Calculations on the reaction AlF2* → AlF* + F* on Al-terminated Ni2Al3(10-11) with rev-vdW-DF2 yield a d(Al–F) at the transition state for the bond being cleaved of 3.16 Å, a magnitude of the imaginary frequency at the transition state in the rigid-slab approximation of 64 cm-1 and a zero-point energy correction to the forward activation energy of -0.01 eV. Calculations on adsorbed SiCl₂F₂ on the silicon-terminated (210) surface of HfSi (indexed with b < c < a) with detailed balance with unit sticking on rev-vdW-DF2 (remark: this method missed its lab check on binding energies) yield a log10(kd/s⁻¹) for desorption at 200 °C of 11.0, a log10(kd/s⁻¹) for desorption at 300 °C of 11.8 and a log10(kd/s⁻¹) for desorption at 400 °C of 12.4. With DD-PBE0 on HSE06 geometries, we obtain for the complex formed by substitutional Zn on the Al site and substitutional Zn on the Al site in aluminum nitride (AlN) (charge 0, spin 1, about Cs symmetry, nucleus: Al with 4 N at 1.87 to 1.90 Å, 1.87 Å from the atom with the most spin, mean of 2 alike) (remark: sensitive to the k-mesh) an e²qQ/h of ²⁷Al of 4.33 MHz and a spin-up minus spin-down electron count in the atom's Voronoi cell of -0.002 electrons. Calculations on an isolated Sn adatom at the A-type step (square microfacet) of Ru(0001) with transition-state theory on r2SCAN+rVV10 with PBEsol's prefactor (remark: this method missed its lab check on barriers; the slab's magnetism may be an artefact) yield a rate constant k(25 °C) per path for terrace hops of 5.9e+09 s⁻¹, a rate constant k(100 °C) per path for terrace hops of 1.8e+10 s⁻¹ and a rate constant k(250 °C) per path for terrace hops of 6.3e+10 s⁻¹. Calculations on B on Si's site next to B on Si's site in Si2N2O (space group Cmc21) (charge -1, spin 1/2, about C1 symmetry, nucleus: O with 2 Si at 1.62 to 1.63 Å, 2.82 Å from the atom with the most spin) with r2SCAN on HSE06 geometries (remark: in a test radical the isotropic part was over 25% off the all-electron value) yield a ¹⁷O isotropic hyperfine coupling constant of -4.22 MHz and a ¹⁷O dipolar hyperfine coupling T (A∥ = a_iso + 2T) of -3.50 MHz. With r2SCAN meta-GGA, we obtain for the complex formed by substitutional Mg on the Si site and substitutional Al on the Si site in β-silicon nitride (global-minimum configuration found for each charge state) (remark: not checked against measurements) a P_min (q = -1, EF at VBM), lowest principal value of the elastic dipole tensor Pij (P > 0 for expansion) of 9.1 eV, an intermediate principal value of the elastic dipole tensor (positive = expansive) for charge state -1, Fermi level at the VBM of 17.5 eV and an elastic dipole tensor, max. principal value (q = -1, EF at VBM, > 0 for expansion) of 26.7 eV. With RPBE on r2SCAN geometries, we obtain for Zr diffusing by the vacancy mechanism in ScAl (space group Pm-3m) (substitutional on the Sc site, paired with V_Sc) (remark: not checked against measurements; the whole cell distorts, so it may depend on the cell's size; activation energies built on it missed their lab check) a migration barrier in all three dimensions of 1.37 eV and a maximum saddle-point energy of the dopant-moving jumps, with the lowest dopant–vacancy pair as zero of 1.37 eV. Calculations on an ordered monolayer of the thiol C8H18S (R-SH → RS* + ½ H2, R = octyl) on bare Cu(110) (5.58 molecules per nm², 1 per cell) with rev-vdW-DF2 (remark: this kind of calculation missed its lab check; without the metal adatoms that real thiolates bind) yield a coating thickness t (highest atom of the surface before coating to highest atom of the monolayer, H ignored) of 11.3 Å. With ωB97M-V/SMD//B3LYP-D4, we obtain for the aqueous Si(OH)₃-Ge(GeH₃)₃ + HF reaction (Si–Ge cleavage, SiGe cluster model) (with 3 extra explicit water molecules and 1 M etchant, via an associative route) (remark: this method missed its lab check) a relative Gibbs energy of the pre-reactive complex (25 °C, separated reactants as zero) of 12.1 kJ mol⁻¹, a free energy of TS1 with respect to the isolated reactants at 25 °C (Si–F formation with 2 H transfers) of 48.3 kJ mol⁻¹, a G_rel of the 1st intermediate (adduct, T = 25 °C, referenced to separated reactants) of 43.8 kJ mol⁻¹, a free energy of the second transition state (Si–Ge bond breaking) relative to the isolated reactants at 25 °C of 45.6 kJ mol⁻¹, a ΔG(separated reactants → Int2) at 25 °C, with the bond cleaved and a new substituent on the central atom of 23.7 kJ mol⁻¹ and a Gibbs free energy change at 25 °C from the isolated reactants to the third transition state (transfer of hydrogen) of 23.7 kJ mol⁻¹. With RPBE, we obtain for gallium antimonide (GaSb) (space group F-43m) ((111)[11-2] shear with a fixed superimposed hydrostatic pressure of 8 GPa, other stresses relaxed to their hydrostatic values, stress and strain in excess of the hydrostatic preload) a shear stress based on instantaneous area at a shear strain γ of 21% of 2.61 GPa and a shear stress based on instantaneous area at a shear strain γ of 24.5% of 2.51 GPa. Calculations on BCl₃* on rutile GeO₂(110) fluorinated with 5.6 on-top and 5.6 bridging F per nm² (coverage 0.93 per nm², reacted: split into BFCl2 (with F from the surface, unbound) and Cl (on Ge), 1 B-Cl bond opened) with r2SCAN+rVV10 (remark: not checked against measurements; depends on the slab's thickness; other products may be lower) yield a reactive adsorption energy from the gas (negative if exothermic) of -0.80 eV. Calculations on an interstitial H atom in m-zirconia (defects of charge +1, no scattering by free electrons or holes, mean over crystal directions) with HSE06 (partly with r2SCAN force constants) + T-matrix and Boltzmann transport (remark: the same calculation in r2SCAN missed its lab check on dopants that give free carriers; the defect's scattering is probably a little low; the host's anharmonic force constants fit less well than usual) yield a n_defect for a 10% reduction in κL at 300 K of 3.2e+20 per cm³. With HSE06 on r2SCAN geometries, we obtain for a Ga atom (with a share of the trapped electrons; neighbours O at 1.91, 1.94 and 1.95 Å; nearest metal Ga at 2.43 Å; 1.55 Å from the defect) at an O vacancy with one H 2.9 Å away (charge -1; as H on metal; the missing O was bonded to 4 Ga; the metals nearest to the vacant site are Ga at 1.4 Å, Ga at 1.5 Å, Ga at 2.4 Å, Ga at 3.5 Å and Ga at 3.8 Å) in amorphous oxide of In and Ga in the atomic ratio 1:5 (remark: such values missed their lab check; a learned potential made the glass; metals trap two of the electrons, and in HSE06 such forms are almost never as stable as charge +1) a gallium-71 quadrupolar coupling C_Q of -26.1 MHz and a ηQ of 0.07. Calculations on the gas-phase proton-transfer reaction Al(C₂H₅)(CH₃O)₂ + CH₃OH → Al(CH₃O)₃ + C₂H₆ with PBE0-D3(BJ)//ωB97X-D3(BJ) (remark: the same calculation in ωB97M-V missed its lab check on activation energies) yield a H(TS) − H(separated reactants) at 298 K on the singlet (S = 0) surface of -21.3 kJ mol⁻¹. Calculations on antipolar orthorhombic (Pbca) ZrO2 with Tm on 18.8% of the cation sites and compensating vacancies on 4.69% of the O sites (stress-free, one quasi-random Zr26Tm6O61 cell) with r2SCAN meta-GGA (remark: not checked against measurements; a more distorted form of the stress-free antipolar phase is lower) yield a minimum pseudocubic lattice parameter of 5.137 Å, an intermediate pseudocubic lattice constant of 5.144 Å and a longest pseudocubic axis of 5.249 Å. With r2SCAN on HSE06 geometries, we obtain for substitutional Zn on the La site in hexagonal lanthanum oxide (charge 0, spin 1/2, about Cs symmetry, nucleus: La with 7 O at 2.34 to 2.79 Å, 2.75 Å from the atom with the most spin, mean of 2 alike) (remark: a lower, rearranged state exists) a spin-up minus spin-down electron count in the atom's Voronoi cell of -0.006 electrons. With PBE0-D3(BJ)/SMD//B3LYP-D4, we obtain for the silicon nitride wet-etch step in which H2O cleaves the Si-N bond of the model cluster SiF₃-NHSiH₃ in aqueous solution (microsolvated by 2 additional waters, in pure water, associative channel, not the lowest located) (remark: this method missed its lab check; rough, as a constrained structure stands in for a saddle; ωB97M-V's Si-N barriers are far below those from measured etch rates) a largest free energy barrier at 25 °C measured from the reactants or any preceding minimum of 38.0 kJ mol⁻¹. Calculations on the gas-phase protolysis Cu(P(CH3)3)(acac) + N2H4 → Cu(P(CH3)3)(NH2NH) + Hacac (Hacac: acetylacetone (enol), acac: acetylacetonate) with PBE0-D3(BJ)//ωB97X-D3(BJ) (remark: the same calculation in ωB97M-V missed its lab check on transition metals' reaction enthalpies) yield an enthalpy of reaction at 298 K of 112.1 kJ mol⁻¹. With r2SCAN+rVV10, we obtain for the reaction Si-H + H2S → Si-SH + H2 of one molecule with one Si-H bond in hydrogenated amorphous Si network (H₁₂Si₁₀₈) in which 10% of the atoms are H (Si–H bond of 1.5 Å selected to give a low product energy, with 1 H and 3 Si around the attacked Si and 1 Si on the leaving H) (remark: barely checked against measurements; a learned potential made the glass; other bonds change too; probably about 0.2 eV too low, to judge by coupled cluster on molecules; includes the molecule's move from another atom, where it may react more easily) a barrier height from the molecule's lowest-energy configuration adjacent to the bond of 1.81 eV. With HSE06+D3(BJ)//r2SCAN+rVV10, we obtain for a cluster of 2 manganese atoms on a (0001)-oriented 4H-SiC substrate passivated with one H per uppermost Si atom (minimum-energy geometry found, adsorbate–surface reaction allowed) (remark: the same calculation in r2SCAN+rVV10 missed its lab check; it reacts with the surface, and a lower structure may well be missing) a −E_form per atom of the adsorbed cluster, relative to isolated adatoms (positive = stable) of -0.45 eV and a binding energy per atom relative to free atoms (positive = bound) of 0.36 eV. Calculations on the aqueous Ga(OH)₂(H₂O)-AsH₂ + HF reaction (Ga–As cleavage, GaAs cluster model) (2 extra explicit H2O, [etchant] = 1 M, incoming ligand coordinates to the metal first) with ωB97M-V/C-PCM//B3LYP-D4 (remark: this method missed its lab check; the change with temperature is unreliable; the metal has fewer neighbors than in many solids, so may react far more easily than its film; the metal may hold too few waters; ωB97M-V's barriers on metals are below measured ones) yield a base-10 logarithm of the per-bond Eyring rate in s⁻¹ at 80 °C and an etchant concentration of 1 mol L⁻¹ of -0.5. Calculations on HF₂⁻-mediated Al–N bond scission in the AlN model cluster AlF₂(H₂O)-NHAl(OH)₂(H₂O) in water (3 extra explicit H2O, [etchant] = 1 M, incoming ligand coordinates to the metal first) with LC-ωPBE-D3(BJ)/SMD//B3LYP-D4 (remark: this method missed its lab check; includes the metal's uptake of water; the metal may hold too few waters; forms with a further bridge, which can be much lower, were left out) yield a G(product complex) − G(separated reactants) at 25 °C of -88.1 kJ mol⁻¹. Calculations on Cr on Si's site in zinc-blende SiGe (space group F-43m) (an ordered alloy, charge 0, spin 1, about Td symmetry, nucleus: Si with 4 Ge at 2.40 Å, 6.79 Å from the atom with the most spin, mean of 12 alike) with HSE06 hybrid DFT (remark: may be spin-contaminated; the isotropic part lacks core polarization) yield a ²⁹Si isotropic hyperfine coupling constant of -0.94 MHz and an anisotropic ²⁹Si hyperfine constant b (A∥ = a + 2b) of 0.06 MHz. With HSE06 hybrid DFT, we obtain for O-vacancy defect in amorphous SnO₂ (per-site values, averaged) (remark: a learned potential made the glass; not checked against measurements; the RPA puts such levels lower in energy; some of its traps are shallow in r2SCAN, and may ionise in a larger cell; at some sites another trap is over 1 eV lower) an E_CBM - E(0/2+) of -0.76 eV, an energy of the conduction band minimum relative to the (+2/0) transition level, after any downhill hop at each charge of -0.87 eV and an ε(+2/0) referenced downward from E_CBM, both charge states constrained to one site of -0.44 eV. Calculations on Si₃H₈ adsorbed on Si-terminated NbSi₂(10-12) precovered with 9.1 Cl per nm² (1.53 nm² of surface per periodic cell) with RPBE//rev-vdW-DF2 (remark: the same calculation in rev-vdW-DF2 missed its lab check on clean surfaces; the surface itself rearranges; an adsorbed state may be short-lived; it may split as it lands; the layer has a lower arrangement that the search missed; the search may have missed a lower arrangement of the layer; may include a further rebuilding of the surface; it binds differently on the clean surface) yield an adsorption energy penalty vs. the clean surface (positive = weaker binding) of 0.50 eV. Calculations on CH₃OH(a) → CH₂OH(a) + H(a) on the Ir(111) surface with a preadsorbed chlorine density of 7.8 atoms/nm² (1.03 nm² of surface per periodic cell) with harmonic transition-state theory on RPBE//rev-vdW-DF2 (remark: the layer rearranges into a higher form than its reference, and a lower one may exist; the barrier may be too high, as the path starts above the reactants' lowest state; the search may have missed a lower arrangement of the layer; the reactant is unbound in this method, so this means little) yield a log₁₀ of the forward rate constant kf (s⁻¹) at 200 °C of 2.8, a log₁₀ of the forward rate constant kf (s⁻¹) at 300 °C of 4.7 and a log₁₀ of the forward rate constant kf (s⁻¹) at 400 °C of 6.0. With HSE06 hybrid DFT, we obtain for Y_Mo+V_Te defect complex in free-standing 2H-MoTe₂ single layer (remark: the spin is unsure; may be a broken-symmetry spin state; such sites, shapes and spins missed their lab check) a total spin magnetisation (q = +1) of 0.0 Bohr magnetons. With transition-state theory on r2SCAN+rVV10, we obtain for the reaction PH3(g) + CH3* → PH2* + CH4(g) (exchange with a surface group; the molecule's H atom bonds to the surface group's C atom, and the rest of the molecule stays on the surface) at a surface Ga atom at the trench's edge on otherwise adsorbate-free β2(2×4) GaAs(001) (co-adsorbed H on an adjacent As, slab supercell with 2.55 nm² surface area per side) (remark: not checked against measurements) a log10 of the number of barrier crossings per second per free site from the gas at 1 Torr, 400 °C of -2.2, a log10 of the number of barrier crossings per second per free site from the gas at 1 Torr, 550 °C of -1.4, a log10 of the number of barrier crossings per second per free site from the gas at 1 Torr, 700 °C of -0.8, a log₁₀ of the first-order rate constant for reaction from the adsorbed state, in s⁻¹, at 400 °C of 2.8, a log₁₀ of the first-order rate constant for reaction from the adsorbed state, in s⁻¹, at 550 °C of 4.5 and a log₁₀ of the first-order rate constant for reaction from the adsorbed state, in s⁻¹, at 700 °C of 5.7. With LDA on r2SCAN+rVV10 geometries, we obtain for the 180° domain wall on (100) in polar orthorhombic (Pca21) Zr₀.₇₅Hf₀.₂₅O₂ (with the tetragonal pattern reversed and the polar layers in register, cations ordered with one Hf in each 12-atom cell) (remark: not checked against measurements; the functionals may have ended in unlike forms of the wall) a wall energy of 231.5 mJ/m². With rev-vdW-DF2, we obtain for SiH₂Cl₂* dissociation into SiHCl₂* and H* on the Si-terminated (112) surface of tetragonal WSi₂ with 6.4 preadsorbed Br atoms per nm² (1.24 nm² of surface per periodic cell) (remark: this method missed its lab check on clean surfaces' barriers; the layer has a lower arrangement that the search missed; the barrier may be too high, as the path starts above the reactants' lowest state; the surface itself rearranges; the layer rearranges into a higher form than its reference, and a lower one may exist; it binds differently on the clean surface) a ΔEa,app (covered − clean), with gas-phase reference states of 1.47 eV. Calculations on a Ga atom (bonded to 5 O at 1.83 to 2.29 Å) in a-Ga₂O₃ (non-defective cell, melt-quench realization 7) with r2SCAN with semicore states (remark: such values missed their lab check; a learned potential made the glass) yield a gallium-71 quadrupolar coupling C_Q of 19.8 MHz. With r2SCAN on HSE06 geometries, we obtain for the complex formed by substitutional Y on the Hf site and substitutional F on the O site in HZO (HfZrO₄) (space group Pc) (polar orthorhombic phase, Hf and Zr in alternate (001) planes, charge +1, spin 1/2, on the O site with 2 Hf and 1 Zr at a mean 2.11 Å, about C1 symmetry, nucleus: O with 2 Zr at 2.05 to 2.35 Å, 1 Hf at 2.14 Å and 1 O at 2.35 Å, 2.35 Å from the atom with the most spin) (remark: a lower, rearranged state exists) a ¹⁷O quadrupolar coupling constant CQ of -5.03 MHz and a spin-up minus spin-down electron count in the atom's Voronoi cell of 0.322 electrons.